Computed values

polar orthorhombic (Pca21) HfO2 with La on 3.12% of the cation sites and Nb on 3.12% of the cation sites (stress-free, one quasi-random Hf30LaNbO64 cell, uniform polarization reversal with oxygen crossing the cation planes, through Pbcm) was studied in r2SCAN (remark: not checked against measurements), where its switching barrier E_b equals 171.5 meV per formula unit, its total energy change on polarization reversal with the dopant configuration frozen equals 0.9 meV per formula unit and its half the switched polarization along c equals 69.5 μC/cm2.